| Formula | Case | Method | Remark | Shift in mean EB(O 1s) − EB(Zn 2p) with respect to crystalline ZnO, largest of 6 quenched samples [eV] | Sample-to-sample variation (1σ) of the shift in the average O 1s minus Zn 2p binding-energy separation for 6 quenched samples [eV] |
|---|---|---|---|---|---|
| amorphous In-Zn oxide (In:Zn = 1:5) | defect-free | HSE06 ΔSCF on r2SCAN geometries | such values missed their lab check; a learned potential made the glass | -0.35 | 0.07 |